First-principles data

When 90° Shockley partials in AlSb [F-43m, no. 216] (Burgers vector 1/6⟨112⟩, line along ⟨110⟩, glide plane (111), core structure: glide set, with the double-period reconstruction, dipole array with cores 21 Å apart) is calculated with r2SCAN (remark: the same calculation in HSE06 missed its lab check), the highest occupied electronic state of the two cores, referenced to the bulk valence band edge (bulk E_g = 1.52 eV) is 0.31 eV and the lowest unoccupied state above the bulk valence band maximum, over both dislocation cores, for a bulk band gap of 1.52 eV is 0.85 eV.